compound  space group  system  method  remark  gallium-69 contact hyperfine constant [MHz]  anisotropic part (A∥ − a_iso)/2 of the ⁶⁹Ga hyperfine interaction [MHz]
beta-gallium(III) oxide  C2/m  nearest-neighbor N_O–Ca_Ga pair, charge +3, spin 1/2, on the O site with 3 Ga at a mean 1.91 Å and the Ga site with 6 O at a mean 2.00 Å, about C1 symmetry, nucleus: Ga with 3 O at 1.78 to 1.79 Å and 1 N at 2.24 Å, 2.24 Å from the atom with the most spin  PBEsol on HSE06 geometries  the isotropic part lacks core polarization  -14.3  3.68
hexagonal gallium nitride  -  nearest-neighbor Sc_Ga–Ca_Ga pair, charge 0, spin 1/2, about C1 symmetry, nucleus: Ga with 4 N at 1.92 to 1.99 Å, 1.99 Å from the atom with the most spin  PBEsol on HSE06 geometries  the isotropic part lacks core polarization  -53.0  -2.04
ZB gallium arsenide  -  nearest-neighbor Va_Ga–Sn_Ga pair, charge 0, spin 1, about Cs symmetry, nucleus: Ga with 4 As at 2.44 to 2.47 Å, 2.44 Å from the atom with the most spin  hybrid DFT (HSE06)  probably depends on the cell's size; the isotropic part lacks core polarization  -23.3  1.35